DFT results

| Formula | Space group | Case | Theory | Result |
|---|---|---|---|---|
| orthorhombic ordered W0.5Mo0.5 | Imma, No. 74 | - | PBE | volume 16.0 A^3/atom |
| Au2Cu2In3Sn | P3m1 | Ni substituting for Au (next to 2 Cu, 3 In and 3 Sn), 25% Ni | PBE | electronic density of states near the Fermi level (within about 0.4 eV) 0.401 states/eV per atom |
| α-Al2O3(10-11) | R-3c, No. 167 | t_film = 6.0 Å | r2SCAN+D3(BJ) | ionization potential 8.55 eV |
| orthorhombic ordered PtGe0.5Si0.5(010) | Pmc21, No. 26 | t_film = 6.0 Å | LDA | electronic density of states near the Fermi level (within about 0.2 eV) 0.523 states/eV per atom |
| GeSiO4 | Cmmm | (010) surface, 12.3 Å film | PBEsol | CBM depth below vacuum 5.44 eV |
| Zn5S4Te | I-4m2 | (100) surface, 7.8 Å film | HSE06 | theoretical VBM–CBM gap 2.41 eV |
| monoclinic NiMnCl2I2 | Cm, No. 8 | freestanding sheet, 1-layer slab | LDA | cleavage energy 0.18 J/m^2 |
| tetragonal Al5NiPt2Ru2 | P4mm, No. 99 | - | MACE-MPA-0 (machine-learned potential) | polycrystalline shear modulus in the Voigt-Reuss-Hill approximation 66.95 GPa; Hill Young's modulus E_H 179.9 GPa; elastic constant C11 249.7 GPa; elastic constant C12 149.3 GPa; elastic constant C13 171.7 GPa; elastic constant C33 243.7 GPa |
| NaLi3H4 | Pm-3m | - | r²SCAN | volume 9.7 A^3/atom |
| monoclinic Bi2Sb2SeTe5 | P2/m, No. 10 | - | PET-OMat-S+D3(BJ) (machine-learned potential) | frequency of the lowest Γ-point optical mode (negative values denote imaginary frequencies) 42.30 cm-1 |
| B2 RuTi | Pm-3m | (110) surface, 4.3 Å film | PBEsol | electronic density of states near the Fermi level (within about 0.2 eV) 0.752 states/eV per atom |
| AuCuSb2 | P-3m1 | (10-10) surface, 3.8 Å film | PBE | mean nearest-neighbour (NN) spacing 2.667 Å; film thickness measured between the outermost atomic centers 1.927 Å; minimum nearest-neighbour distance 2.664 Å |